Simulation summary

linear response in PBEsol predicts that Nb₂RuH (space group I4/mcm) has a λ_e-ph of 1.04.
anisotropic Eliashberg theory in PBEsol gives Hf₂ReAg (space group P4/mmm) an anisotropic Eliashberg T_c of 0.4 K.
DFT-r2SCAN gives Th₂PdSi₃ (space group P6/mmm) a crystallographic density D_x of 8.67 g/cm3, a formation energy ΔE_cp relative to the most competing phases of 22 meV atom⁻¹, a cohesive energy per atom of 5.90 eV/atom and a D(E_F) of 0.45 per eV per atom.
optB86b-vdW predicts that CsBrF (space group P4/mmm) has a V/N of 29.2 Å3/atom.
DFT-r2SCAN predicts that Li2CeN2 (space group P-3m1) has a crystallographic density D_x of 5.02 g/cm3, a formation energy ΔE_cp relative to the most competing phases of -145 meV atom⁻¹ and a cohesive energy per atom of 4.46 eV/atom.
DFT-HSE06 gives RhBO3 (space group R-3c) a theoretical E_g (direct) of 3.23 eV.
r2SCAN+rVV10 gives Ca3Au5P4 (space group R-3m) a spectral width of the hyperbolic region of 0.12 eV, a C* of 5, a CIE L* of 71, a CIE a* of -4, a CIELAB b* of 4 and a lowest plasma energy E_p over electric-field directions of 0.10 eV.
r2SCAN+rVV10 predicts that K₂(BH₄)Cl (space group P4̄m2) has an enthalpy of formation of -0.91 eV/atom.
DFT-r2SCAN predicts that BaSiN2 (space group Cccm) has a high-frequency dielectric constant of 4.80, a frequency of the lowest Γ-point optical mode of 63 cm-1, a frequency of the highest optical mode at the Γ point (LO–TO splitting included) of 1114 cm-1 and an average frequency ω_avg of the polar lattice vibrations of 124 cm-1.
r2SCAN+D4 gives Y₂GeTe₇ (space group Cmmm) a spectral width of the hyperbolic region of 0.75 eV, a C* of 6, a CIE L* of 78, a CIE a* of 0.00, a CIELAB b* of 6 and a lowest plasma energy E_p over electric-field directions of 0.68 eV.
DFT-r2SCAN predicts that Sc₆WO₁₂ (space group R3̄) has an enthalpy of formation of -3.56 eV/atom. When Sc6WO12 (R-3) is measured, the formation enthalpy is -6577.2 kJ/mol.
DFT-PBEsol predicts that Mg₃Hf₂Zr (space group P3̄m1) has a crystallographic density D_x of 6.51 g/cm3 and a D(E_F) of 0.62 per eV per atom.
DFT-PBEsol predicts that LaAlSi (space group I4₁md) has an enthalpy of formation of -0.70 eV/atom.
r2SCAN, averaged at 300 K gives NiCr₂S₄ (space group C2/m) an average effective mass of holes of 1.30 m₀.
r2SCAN+rVV10 gives GaO (space group Pbca) an enthalpy of formation of -1.80 eV/atom.
DFT-r2SCAN predicts that Na₃BP₂ (space group C2/m) has an electronic dielectric permittivity ε_el (r2SCAN meta-GGA) of 4.84.
DFT-r2SCAN predicts that TmHg₄Tl₃ (space group Im3̄m) (remark: 4f moments left out) has a magnetic moment per atom of 0.00 μ_B/atom.
r2SCAN+rVV10 predicts that α-Ta5Si3 (space group I4/mcm) has a total solar absorptance of a smooth, flat surface of 43 %, a plasmonic figure of merit −ε′/ε″ at 633 nm of 0.00, an optical reflectance for 633 nm light of 53 %, a visible light transmittance of a film 10 nm thick of 24 %, a reflectance difference between polarizations at 633 nm of 0 points and a second-largest principal plasma energy ħω_p as a fraction of the largest of 0.96.
DFT-r2SCAN predicts that Na2CdSiO4 (space group I-42m) has a V/N of 13.5 Å3/atom.
DFT-HSE06 predicts that Lu(SeO₃)F (space group P2₁/m) has a theoretical E_g (direct) of 5.52 eV.
r2SCAN+rVV10 gives Ba₂SbF₂ (space group I4/mmm) a V/N of 26.9 Å3/atom.
DFT-PBE gives ZrSiTe (space group P4/nmm) a crystallographic density D_x of 5.86 g/cm3, a formation energy ΔE_cp relative to the most competing phases of -37 meV atom⁻¹, a cohesive energy per atom of 5.21 eV/atom and a D(E_F) of 0.25 per eV per atom. When ZrSiTe (P4/nmm) is measured, the density is 6.309 g/cm³ (tetragonal, X-ray density from lattice parameters).
DFT-r2SCAN gives Hf3Ru2Pd (space group P-3m1) an α²F-weighted log-average phonon energy from r2SCAN of 10.8 meV, a clean-limit London penetration depth (r2SCAN) of 58 nm, a clean-limit coherence length (r2SCAN) of 459 nm, a superconducting gap variation over the Fermi surface (r2SCAN) of 82 % and an electron–phonon coupling constant times mean square phonon energy in r2SCAN of 85 meV².
DFT-r2SCAN gives ThPtGa (space group P6̄2m) an intraband plasma energy at the r2SCAN level of 2.86 eV, a line resistivity at 8 nm linewidth and 300 K (square cross-section, r2SCAN) of 50.2 μΩ cm, a ρ_ph(77 K) from Ziman's formula with r2SCAN of 9.15 μΩ cm, a phonon-limited temperature coefficient of resistivity α (r2SCAN, 300 K) of 0.34 % per K, a Drude relaxation time at 300 K of 13.7 fs and a r2SCAN electrical resistivity anisotropy ratio (max/min) of 1.68.
r2SCAN+U predicts that Li₂CrO₂F (space group P3̄m1) has a crystallographic density D_x of 3.79 g/cm3 and a formation energy ΔE_cp relative to the most competing phases of 2 meV atom⁻¹.
DFT-r2SCAN predicts that AlNbO₄ (space group P2/c) has a crystallographic density D_x of 5.07 g/cm3 and a cohesive energy per atom of 6.64 eV/atom.
r2SCAN+rVV10 predicts that RbNa3(SO4)2 (space group P-3m1) has a magnetic moment per atom of 0.00 μ_B/atom.
DFT-r2SCAN predicts that Li₂SiF₆ (space group P312) has an enthalpy of formation of -3.36 eV/atom. As measured, Li2SiF6 (P321) has a formation enthalpy of -704.4 kcal/mol (298 K).
r2SCAN+rVV10 predicts that Ca₃GeTe₄ (space group R3m) has an electron effective mass for density of states calculations of 0.35 m₀, an electron effective mass in the lightest direction of 0.22 m₀, a heaviest principal electron mass of 0.43 m₀, a splitting between the lowest and next conduction bands at the conduction band minimum of 0.60 eV, a valence-band DOS effective mass of 0.46 m₀ and a smallest principal effective mass of holes of 0.27 m₀.
r2SCAN+rVV10 predicts that ordered GeTe₀.₅Se₀.₅ (space group R3m) has a V/N of 26.1 Å3/atom.
r2SCAN+rVV10 gives zinc-blende LiI a magnetic moment per atom of 0.00 μ_B/atom.
DFT-r2SCAN predicts that Ga₂Hf₅N₃ (space group R3̄m) has an enthalpy of formation of -1.34 eV/atom.